PET-OMat-S (machine-learned potential) run on CoNi5Cu4 [P4/mmm] (remark: without LO-TO splitting) finished: highest zone-center phonon = 283 cm⁻¹
MACE-MPA-0 (machine-learned potential) run on Ta₅Mn₄Ni [P4/mmm] (remark: without LO-TO splitting) finished: highest zone-center phonon = 256 cm⁻¹
WC run on ScAlO₃ [R3̄c] (remark: without LO-TO splitting) finished: highest zone-center phonon = 750 cm⁻¹
MACE-MPA-0 (machine-learned potential) run on SrCoCuZn [R3m] (remark: without LO-TO splitting) finished: highest zone-center phonon = 228 cm⁻¹
HSE06+D3(BJ) run on C₁₂H₁₄Ru [P2₁2₁2₁], under 1.5 GPa (remark: without LO-TO splitting) finished: highest zone-center phonon = 3248 cm⁻¹
MACE-MPA-0 (machine-learned potential) run on Ta₃VN₅ [Cm] (remark: without LO-TO splitting) finished: highest zone-center phonon = 610 cm⁻¹
PET-OMat-S (machine-learned potential) run on Al₃Y₃AgCuZn [P6̄] (remark: without LO-TO splitting) finished: highest zone-center phonon = 264 cm⁻¹
MACE-MPA-0 (machine-learned potential) run on ZrNbGe [P4/nmm] (remark: without LO-TO splitting) finished: highest zone-center phonon = 263 cm⁻¹